| Crystal | Symmetry | Method | Result |
|---|---|---|---|
| Zn8Ir | I4/mmm, #139 | DFT-r2SCAN | CIE 1976 lightness 85; CIELAB a* 4; b* 7; C* 8 |
| Ga7Zn5Ca | Imm2, #44 | DFT-r2SCAN | ħω_p 6.52 eV; root-mean-square Fermi velocity 9.67 ×10⁵ m/s; figure of merit ρ0λ 11.8 ×10⁻¹⁶ Ω m²; lowest Drude plasma frequency 6.12 eV; maximum plasma energy ħω_p 6.86 eV; ρλ product along the best axis 11.0 ×10⁻¹⁶ Ω m² |
| EuNpP2O8 | P-1, #2 | r²SCAN+U | ρλ along the worst axis 230 ×10⁻¹⁶ Ω m²; transport spin polarization 100 % |
| Zr2UBa3O9 | P-3m1, #164 | r²SCAN+U | net magnetization 0.13 μB/atom |
| epidote (Ca2FeAl2Si3O13H) | - | r²SCAN+U | number of electrons in occupied 3d states per Fe atom 5.6; occupied Fe 3d band center relative to the valence band maximum -5.80 eV; number of electrons in occupied 3p states per Al atom 0.7; occupied Al 3p band center relative to the valence band maximum -4.66 eV; number of electrons in occupied 1s states per H atom 0.4; occupied H 1s band center relative to the valence band maximum -6.60 eV |
| Nb14ZrHf | Cmmm, #65 | DFT-r2SCAN | unscreened Drude plasma energy 6.30 eV; minimum unscreened plasma energy over polarizations 5.59 eV; ħω of the lowest plasmon 10.37 eV; plasmonic FOM (−Re ε/Im ε) at 633 nm 0.39; solar absorptance of an opaque sample 30 %; VLT (10 nm film) 26 % |
| GaNaOS | Pmc21, #26 | r²SCAN + spin-orbit coupling | r²SCAN bandgap including SOC 3.35 eV |
| C2H5ClN6PbS | P21/c, #14 | DFT-HSE06 | calculated E_gap 4.13 eV |
| C16H28N6O18P4Zn2 | P-1, #2 | DFT-HSE06 | calculated lowest direct bandgap 5.44 eV; calculated band gap including spin-orbit coupling 5.42 eV |
| Ta2MoO6 | P-31m | DFT-HSE06 | calculated E_gap 0.88 eV |
| Ga4Cu6Y | P-6m2, #187 | DFT-r2SCAN | ħω_p 5.57 eV; root-mean-square Fermi velocity 7.43 ×10⁵ m/s; figure of merit ρ0λ 12.8 ×10⁻¹⁶ Ω m²; lowest Drude plasma frequency 5.20 eV; maximum plasma energy ħω_p 6.23 eV; ρλ product along the best axis 9.77 ×10⁻¹⁶ Ω m² |
| SnLa | Cmcm, #63 | DFT-r2SCAN | unscreened Drude plasma energy 2.88 eV; minimum unscreened plasma energy over polarizations 1.53 eV; ħω of the lowest plasmon 12.60 eV; solar absorptance of an opaque sample 54 %; VLT (10 nm film) 31 %; spectral extent of optical hyperbolicity 0.28 eV |
| ZnCu4La5 | P4/mmm, #123 | DFT-r2SCAN | closest La–Cu contact distance 3.16 Å; closest La–Zn contact distance 3.23 Å |
| Co4MnNb | F-43m, #216 | DFT-r2SCAN | mean atoms-in-molecules (AIM) basin volume for Nb 13.8 Å^3; mean atoms-in-molecules (AIM) basin volume for Mn 11.9 Å^3; mean atoms-in-molecules (AIM) basin volume for Co 12.1 Å^3 |
| Sc3Se4 | C2/m, #12 | DFT-r2SCAN | shear modulus G 41.8 GPa; elastic modulus (E) 101 GPa; Poisson's ratio (μ) 0.21; density 4.66 g/cc; bulk modulus 57.9 GPa; AU 0.32 |
| BiSb3O9 | P21/m, #11 | r²SCAN + spin-orbit coupling | r²SCAN bandgap including SOC 2.67 eV |
| Al4In3MgBa2 | P-4m2, #115 | DFT-r2SCAN | cell volume per atom 26.6 Å³ per atom |
| BaAgRu2O8 | C2/m | DFT-HSE06 | maximum absolute local magnetic moment on Ru (atomic-sphere integration) 0.63 μB; maximum absolute local magnetic moment on O (atomic-sphere integration) 0.18 μB |
| Ti2MnLi2S6 | C2/m, #12 | DFT-r2SCAN | DOS effective mass md* of the conduction band 1.5 mₑ; effective conduction band density of states (300 K) 4.4e+19 per cm³; energy separation to the next conduction band of the same spin 0.11 eV; energy separation to the opposite-spin conduction band minimum 0.14 eV; hole eff. mass 0.66 mₑ; density of states effective mass of holes 2.3 mₑ |
| Rb2Pu2HfS6 | C2/m | r²SCAN+rVV10 shifted to the HSE06 gap | long-wavelength limit of the optical refractive index n∞ 2.20; electronic dielectric constant 4.86; index of refraction at 589 nm 2.34; zero-frequency electronic birefringence Δn(0) 0.278; birefringence Δn at 589 nm 0.405; lowest photon energy with direct absorption coefficient α_dir ≥ 1 μm⁻¹ 2.56 eV |
| Al3Pt2NiZr2Hf | Amm2, #38 | DFT-r2SCAN | cell volume per atom 17.0 Å³ per atom |
| HfPSe | Immm, #71 | DFT-r2SCAN | wavelength at the reflectance minimum 740 nm; dip reflectance 32 % |
| V2PaBiO8 | I-4m2, #119 | DFT-r2SCAN | mean atoms-in-molecules (AIM) basin volume for Bi 15.8 Å^3; mean atoms-in-molecules (AIM) basin volume for Pa 15.4 Å^3; mean atoms-in-molecules (AIM) basin volume for V 8.6 Å^3; mean atoms-in-molecules (AIM) basin volume for O 14.9 Å^3 |
| YLa2Ca3Te6 | C2/m, #12 | r²SCAN+rVV10 | Ca-3d N(EF) per eV per Ca atom 0.26; La-5d N(EF) per eV per La atom 1.22; La-4f N(EF) per eV per La atom 0.15; Y-4d N(EF) per eV per Y atom 0.92; Te-5s N(EF) per eV per Te atom 0.003; Te-5p N(EF) per eV per Te atom 0.064 |